BaCa4Mg2 (Cmmm, orthorhombic) by r²SCAN => principal component of the electric field gradient at the barium site 1.36 ×10²¹ V/m², barium electric field gradient (EFG) asymmetry parameter 0.36, Ba NQCC (absolute value) 7.75 MHz, highest nuclear quadrupole resonance frequency of barium 3.96 MHz, principal component of the electric field gradient at the magnesium site -0.89 ×10²¹ V/m², magnesium electric field gradient (EFG) asymmetry parameter 0.05